Q: What does r2SCAN meta-GGA give for TiPt9Ga2 (#123)?
A: The unscreened Drude plasma energy is 3.62 eV, the minimum unscreened ħω_p over polarizations is 3.56 eV, the lowest plasmon excitation energy is 21.70 eV, the fraction of incident sunlight absorbed by an opaque specimen is 40 %, the VLT (10 nm film) is 10 % and the energy width ΔE of the hyperbolic window is 0.00 eV.

Q: What does r2SCAN meta-GGA give for La4Ni3Ir (Pmm2)?
A: The unscreened Drude plasma energy is 4.20 eV, the minimum unscreened ħω_p over polarizations is 3.12 eV, the lowest plasmon excitation energy is 10.78 eV, the −Re(ε)/Im(ε) at a wavelength of 633 nm is 0.02, the fraction of incident sunlight absorbed by an opaque specimen is 41 % and the VLT (10 nm film) is 20 %.

Task: estimate the r2SCAN meta-GGA result for Au4Zn (#87).
Answer: unscreened Drude plasma energy 8.74 eV, minimum unscreened ħω_p over polarizations 8.55 eV, −Re(ε)/Im(ε) at a wavelength of 633 nm 4.7, fraction of incident sunlight absorbed by an opaque specimen 18 %, VLT (10 nm film) 58 % and energy width ΔE of the hyperbolic window 0.00 eV

Q: What does r2SCAN meta-GGA give for Sr2RhHfO6 (#225)?
A: The unscreened Drude plasma energy is 2.01 eV, the lowest plasmon excitation energy is 0.97 eV, the width of the transparent region above the plasmon frequency is 3.23 eV, the fraction of incident sunlight absorbed by an opaque specimen is 81 %, the VLT (10 nm film) is 89 % and the average interband ε₂ between 800 and 2500 nm is 0.16.

Q: What does r2SCAN meta-GGA give for BaMgCuGe2 (#119)?
A: The unscreened Drude plasma energy is 4.00 eV, the minimum unscreened ħω_p over polarizations is 3.59 eV, the lowest plasmon excitation energy is 12.64 eV, the fraction of incident sunlight absorbed by an opaque specimen is 52 %, the VLT (10 nm film) is 31 % and the energy width ΔE of the hyperbolic window is 0.00 eV.

Q: What does r2SCAN meta-GGA give for MoCrRh6 (P4/mmm)?
A: The unscreened Drude plasma energy is 5.86 eV, the minimum unscreened ħω_p over polarizations is 5.63 eV, the lowest plasmon excitation energy is 9.53 eV, the −Re(ε)/Im(ε) at a wavelength of 633 nm is 0.38, the fraction of incident sunlight absorbed by an opaque specimen is 27 % and the VLT (10 nm film) is 9 %.

Task: estimate the r2SCAN meta-GGA result for ScFe2BP (#107).
Answer: unscreened Drude plasma energy 3.75 eV, minimum unscreened ħω_p over polarizations 3.30 eV, lowest plasmon excitation energy 19.38 eV, fraction of incident sunlight absorbed by an opaque specimen 46 %, VLT (10 nm film) 26 % and energy width ΔE of the hyperbolic window 0.00 eV

Task: estimate the r2SCAN+rVV10 result for La2SnBi (#63).
Answer: unscreened Drude plasma energy 2.00 eV, minimum unscreened ħω_p over polarizations 1.60 eV, lowest plasmon excitation energy 12.43 eV, fraction of incident sunlight absorbed by an opaque specimen 57 %, VLT (10 nm film) 33 % and energy width ΔE of the hyperbolic window 0.00 eV

Task: estimate the r2SCAN meta-GGA result for Th3P4-type La3S4.
Answer: unscreened Drude plasma energy 2.09 eV, lowest plasmon excitation energy 10.71 eV, fraction of incident sunlight absorbed by an opaque specimen 75 %, VLT (10 nm film) 80 % and average interband ε₂ between 800 and 2500 nm 4.7

Q: What does r2SCAN+rVV10 give for Ba2Sc2Sb2As (#139)?
A: The unscreened Drude plasma energy is 1.94 eV, the minimum unscreened ħω_p over polarizations is 1.20 eV, the lowest plasmon excitation energy is 10.43 eV, the fraction of incident sunlight absorbed by an opaque specimen is 63 %, the VLT (10 nm film) is 37 % and the energy width ΔE of the hyperbolic window is 0.00 eV.

Q: What does r2SCAN meta-GGA give for ScRhGa5 (#123)?
A: The unscreened Drude plasma energy is 5.26 eV, the minimum unscreened ħω_p over polarizations is 4.50 eV, the lowest plasmon excitation energy is 14.83 eV, the fraction of incident sunlight absorbed by an opaque specimen is 40 %, the VLT (10 nm film) is 19 % and the energy width ΔE of the hyperbolic window is 0.00 eV.

Task: estimate the r2SCAN meta-GGA result for Hf4AuSi4 (C2/m).
Answer: unscreened Drude plasma energy 3.19 eV, minimum unscreened ħω_p over polarizations 3.03 eV, lowest plasmon excitation energy 18.60 eV, fraction of incident sunlight absorbed by an opaque specimen 47 %, VLT (10 nm film) 25 % and energy width ΔE of the hyperbolic window 0.00 eV